Calculated properties

r2SCAN+rVV10 gives CsCl-type TmTl (100) deposited on cubic ZnGa2O4 (100) (remark: this method failed a lab check: work of separation) a work of separation per unit area of 4.77 J/m².

r2SCAN+rVV10 predicts that tetragonal FePt (101) deposited on hexagonal Ti (10-11) has a work of separation per unit area of 4.90 J/m², a minimum interfacial distance of 2.40 Å and a contact potential of 0.763 eV.

r2SCAN+rVV10 predicts that orthorhombic OsP2 (101) deposited on tetragonal Cu2CdSiTe4 (001) has a work of separation per unit area of 1.38 J/m², a minimum interfacial distance of 2.32 Å and a potential step due to the interface dipole of 0.714 eV.

HSE06 + SOC gives the GaAs/GaP interface (substrate: GaAs0.875P0.125(001)) a conduction band offset E_c(GaP) − E_c(GaAs) of 0.00557 eV, a valence band offset E_v(GaAs) − E_v(GaP) of 0.339 eV, a calculated band gap E_g of GaAs of 1.34 eV and a calculated band gap E_g of GaP of 1.68 eV.

r2SCAN+rVV10 predicts that cubic NaCl (100) deposited on cubic ZnAl2O4 (100) has a minimum interfacial distance of 2.13 Å and a potential step due to the interface dipole of -2.13 eV.

r2SCAN+rVV10 predicts that hexagonal NbN (10-10) deposited on cubic TaN (100) has a work of separation per unit area of 2.65 J/m², a minimum interfacial distance of 1.91 Å and a contact potential of 2.48 eV.

r2SCAN+rVV10 with HSE06 band edges gives stannite Ag2ZnSnS4 (001) covered by orthorhombic Sr3As4 (010) a valence band offset E_v(Sr3As4) − E_v(Ag2ZnSnS4) of 0.556 eV and a conduction band offset E_c(Sr3As4) − E_c(Ag2ZnSnS4) of 0.362 eV.

DFT-r2SCAN predicts that La4CoSn (C2/m) has a mass per unit volume of 6.76 g/cc, a signed distance to the hull of all other phases (positive above) of 41 meV per atom, a crystal binding energy relative to isolated atoms of 4.32 eV per atom and a density of states at the Fermi level of 0.71 per eV per atom.

r2SCAN+rVV10 gives rhombohedral Bi (0001) deposited on orthorhombic RuGa2 (001) (remark: this method failed a lab check: work of separation) a work of separation per unit area of 1.58 J/m².

r2SCAN+rVV10 gives P6422 TaSi2(0001) on I41/amd Sn(110), fit 3 a work of separation per unit area of 2.08 J/m², a minimum interfacial distance of 2.67 Å and a contact potential of -0.241 eV.

r2SCAN with HSE06 band edges predicts that Bi/Si (111) has a barrier height Φ_Bn of 0.628 eV and a barrier height Φ_Bp of 0.491 eV.

r2SCAN+rVV10 with HSE06 band edges predicts that a ZrNI/GeBi2Te4 heterobilayer (remark: this method failed a lab check: barrier for holes) has a valence band offset E_v(GeBi2Te4) − E_v(ZrNI) of 0.0706 eV.

r2SCAN+rVV10 gives delafossite PtCoO2 (01-12) deposited on tetragonal Y2BiO2 (001), coincidence cell 2 a work of separation per unit area of 2.98 J/m², a minimum interfacial distance of 2.34 Å and a contact potential of 0.980 eV.

r2SCAN+rVV10 with HSE06 band edges predicts that orthorhombic InS (100) covered by tetragonal Ba3SiO5 (112) has a valence band offset E_v(Ba3SiO5) − E_v(InS) of 1.32 eV and a conduction band offset E_c(Ba3SiO5) − E_c(InS) of 4.37 eV.

r2SCAN+rVV10 gives R-3m YOF(0001) on Pnnm PtO2(100) a work of separation per unit area of 1.14 J/m², a minimum interfacial distance of 1.98 Å and a potential step due to the interface dipole of -1.66 eV.

r2SCAN+rVV10 predicts that hexagonal Hf (10-10) deposited on monoclinic Y2GeO5 (20-1) (remark: this method failed a lab check: work of separation) has a work of separation per unit area of 2.39 J/m².

r2SCAN+rVV10 with HSE06 band edges gives Fm-3m ZrO2(110) on Ia-3 Lu2O3(110) a valence band offset E_v(ZrO2) − E_v(Lu2O3) of 0.284 eV and a conduction band offset E_c(ZrO2) − E_c(Lu2O3) of -0.437 eV.

r2SCAN+rVV10 with HSE06 band edges predicts that Fe (110) deposited on Si-terminated La2SiO5 (010) has a barrier height Φ_Bn of 2.05 eV.

r2SCAN+rVV10 with HSE06 band edges predicts that hexagonal ZnO (11-20) covered by tetragonal K2HgO2 (001) has a valence band offset E_v(K2HgO2) − E_v(ZnO) of -1.25 eV and a conduction band offset E_c(K2HgO2) − E_c(ZnO) of -0.484 eV.

r2SCAN+rVV10 gives P4/mbm V3B2(100) on P-4m2 Ga2AsP(100) [zincblende (110)] (remark: this method failed a lab check: work of separation) a work of separation per unit area of 3.05 J/m².

r2SCAN+rVV10 gives Fm-3m Ir2P(110) on F-43m ScPdSb(110) a minimum interfacial distance of 2.43 Å and a potential step due to the interface dipole of 1.03 eV.

r2SCAN+rVV10 with HSE06 band edges gives P42/mmc PtS(110) on Fd-3m ZnGa2O4(111) a valence band offset E_v(PtS) − E_v(ZnGa2O4) of 1.73 eV and a conduction band offset E_c(PtS) − E_c(ZnGa2O4) of -1.12 eV.

r2SCAN+rVV10 gives Pca21 Bi2MoO6(120) on Cm ScAl3N4(010) [wurtzite (11-20)] a work of separation per unit area of 1.64 J/m², a minimum interfacial distance of 1.79 Å and a potential step due to the interface dipole of 0.141 eV.

r2SCAN+rVV10 with HSE06 band edges predicts that Fm-3m Ir(110) on I4/mcm AgAuF4(110) (remark: this method failed a lab check: a barrier's change between two metals on one substrate) has a barrier height Φ_Bn of 0.655 eV and a barrier height Φ_Bp of 1.65 eV.